## a-InGaZnO (In:Ga:Zn = 5:1:3), Zn atom (bonded to 4 O; to 5 O without the defect; 2.23 Å from the defect) at an O vacancy holding two H (charge +2; as one H on metal and a hydroxyl; the missing O was bonded to 2 In, 1 Ga and 1 Zn; nearest metals In at 2.2 Å, Zn at 2.2 Å, In at 2.3 Å, Ga at 2.3 Å and In at 3.4 Å)
LAK on r2SCAN geometries results
remark: such values missed their lab check; a learned potential made the glass
C_Q(⁶⁷Zn): 42.1 MHz